Computed values

(0001)-oriented SiC (4H polytype) with one OH bonded to each uppermost silicon atom, band of the Si-O stretch of OH bonded to Si (the lower in wavenumber of 2 such; 6 modes per cell) at the reacting site before the step O-H* + Hf(NMe2)4 → O-Hf(NMe2)3* + HNMe2, 1.0 nm² cell by rev-vdW-DF2 (remark: not checked against measurements; an idealized termination) => IR intensity per cell with the field normal to the surface 2.4 km/mol
SiH₃CH₃* on Co/Si-terminated CoSi(100) precovered with 3.4 CO/nm², 1.17 nm² cell by rev-vdW-DF2 (remark: this method missed its lab check on clean surfaces) => energy of adsorption (negative = exothermic) -1.41 eV
bare m-HfO₂(-111) surface, one impact of a neutral 25 eV Kr atom, incident along the normal, on a line that passes 0.80 Å from O 1.2 Å below the top and 1.59 Å from Hf 1.2 Å below the top, slab at 0 K, depths below the host's highest atom, negative above it by r²SCAN molecular dynamics (remark: one trajectory, not a mean) => kinetic energy of the target slab 48.9 fs into the simulation 6.62 eV, kinetic energy of the target slab 69.3 fs into the simulation 7.64 eV, kinetic energy of the target slab 138.4 fs into the simulation 6.30 eV, kinetic energy of the target slab 186.4 fs into the simulation 8.02 eV, kinetic energy of the target slab 234.4 fs into the simulation 8.79 eV, kinetic energy of the target slab 280.3 fs into the simulation 8.89 eV
Ru at the grain boundary of a Σ5 (001) twist bicrystal of fcc Ir, substituting for Ir, 2.71 solute atoms per nm² by LAK + Landauer transport (remark: the same calculation in r2SCAN missed its lab check on pure metals' clean boundaries; may not be converged) => excess specific resistance relative to the clean boundary 0.027 fΩ m², resistance-area product 0.650 fΩ m², mean reflection coefficient for electrons 56.4 %, ballistic Landauer conductance per unit area 0.8681 ×10¹⁵ S/m²
isolated Cr adatom on an unsupported 1T-SnS₂ monolayer by dielectric-dependent range-separated hybrid r²SCAN (remark: the adatom has sunk in, nearly as a split interstitial; such values missed their lab check) => (0/+1) CTL above the VBM 1.88 eV, (0/+1) CTL below the CBM 1.71 eV, vacuum-aligned ε(+1/0) -6.15 eV
silicon substituted for carbon near the interface of Al₂O₃ with the (0001) face of 4H-SiC, 0.5 Å into the 4H-SiC from interface 2, the C face, (000-1), of 4H-SiC against Al2O3, at a site bonded to 1 O + 3 Si, Fermi level at the VBM of 4H-SiC, against Si and graphite by HISS (remark: one site in one model; not checked against measurements) => ΔEf, charge state +2 -0.08 eV, ΔEf, charge state 0 0.90 eV
rearranged form of amorphous Al2O3 with F, then modified (O replaced by 2 F: 0.9 per nm²), recoil ejection of AlF2 from the surface, kick along the outward normal to the group AlF2 as a whole, which has 2 Al-O bonds to the surface and whose Al lies 1.32 Å below the highest atom, 1.11 nm² cell at 0 K by DFT (r2SCAN) (remark: a learned potential made the glass) => mean aluminum-oxygen bond length to the surface before the kick 1.81 Å, mean Al-F bond length within the group before the kick 1.65 Å, total Bader charge of the group before recoil 0.79 e, pre-kick Bader charge of the kicked Al 2.49 e, pre-recoil average Bader net charge of the oxygen atoms bonded to it -1.65 e
the gas-phase ligand exchange Ir(acac)(cod) + TiCl4 → Ir(cod)Cl + Ti(acac)Cl3, acac: acetylacetonate, cod: 1,5-cyclooctadiene by r²SCAN-D4//ωB97X-D3(BJ) (remark: not checked against measurements) => H(products) − H(reactants) at 298 K 39.9 kJ/mol
β-silicon nitride, Ge–C defect pair (Ge_Si–C_Si), charge -1, spin 1/2, about C1 symmetry, nucleus: Si with 4 N at 1.73 to 1.77 Å, 2.99 Å from the atom with the most spin by PBEsol on HSE06 geometries => integrated spin magnetization in the atom's Voronoi volume 0.024 electrons
bare Pnma-NiSi(010) (shortest cell edge along b), N atom (bonded to H and 2 Si, and to Si of the surface) of intact adsorbed SiMe3(NHSiMe3), coverage 0.44 per nm² by r²SCAN+rVV10 (remark: the thin slab distorts; the surface is metastable, as it has a lower form; at best metastable, as a reacted form is lower) => internuclear distance of the nitrogen-hydrogen bond 1.03 Å, length of the shortest nitrogen–silicon bond 1.86 Å, distance from N to its farthest bonded Si neighbor 1.87 Å, adsorbate–substrate bond distance d(N–Si) 2.03 Å, vertical position with respect to the top non-H surface atom prior to adsorption 2.1 Å
tungsten carbide (space group P-6m2, no. 187), Re diffusion via vacancies, on W's site, paired with a vacancy of W by RPBE on r²SCAN geometries (remark: the same calculation in r2SCAN missed its lab check) => activation energy of diffusion at a fixed vacancy concentration 3.89 eV
initially clean Mo(110) surface with Cl at a coverage of 7.2 × 10¹⁴ cm⁻², recoil ejection of MoCl2 from the surface, kick along the outward normal to the group MoCl2 as a whole with ligands that it shared with its neighbours, which has 10 Mo-Mo and 4 Cl-Mo bonds to the surface and whose Mo lies 1.90 Å below the highest atom, 0.84 nm² cell at 0 K, one trajectory after a recoil of 9.827 eV by r²SCAN molecular dynamics => pull-back force on MoCl₂ at 16.03 fs 4.21 eV/Å, pull-back force on MoCl₂ at 32.97 fs 4.79 eV/Å, pull-back force on MoCl₂ at 54.46 fs 2.74 eV/Å, pull-back force on MoCl₂ at 79.67 fs 2.18 eV/Å, pull-back force on MoCl₂ at 105.93 fs 2.02 eV/Å, pull-back force on MoCl₂ at 146.12 fs 1.34 eV/Å
GB diffusion of Bi in the Σ5 (210)[001] symmetric tilt GB of fcc Cu by DFT (PBEsol) (remark: the same calculation in r2SCAN missed its lab check) => Q = E_f + Em along [001] (E_f = 0 if no defect must form) 1.78 eV, Q = E_f + Em along [1-20] (E_f = 0 if no defect must form) 2.00 eV
vapor-phase conversion of ZrF₄ and SiCl₄ into ZrClF₃ and SiCl₃F by exchange of ligands by transition-state theory with Eckart tunneling on ωB97M-V//ωB97X-D3(BJ) (remark: not checked against measurements; part of the path wasn't followed, so the barrier may be higher) => log10(k∞/k_coll) at 100 °C -11.5, log10(k∞/k_coll) at 200 °C -10.1, log10(k∞/k_coll) at 300 °C -9.2, log10(k∞/k_coll) at 400 °C -8.6
h-boron nitride (space group P6₃/mmc, no. 194), H–C defect pair (Hᵢ–C_B), at the measured lattice, charge +1, spin 1/2, about C3v symmetry, nucleus: B with 3 N at 1.44 to 1.46 Å, 4.59 Å from the atom with the most spin, mean of 3 alike by hybrid DFT (HSE06) (remark: this charge is never the stable one) => ¹¹B quadrupolar coupling constant CQ 3.70 MHz, asymmetry parameter of the electric-field-gradient (EFG) tensor 0.12, integrated spin magnetization in the atom's Voronoi volume 0.000 electrons, p-orbital spin population in the atom's PAW sphere -0.001 electrons
gas-phase ion-pair formation e⁻ + AlMe3(py) → AlMe2(py)⁺ + CH3⁻ + e⁻, py: pyridine by CCSD(T)//ωB97X-D3(BJ) (remark: not checked against measurements) => thermochemical threshold at 0 K 8.04 eV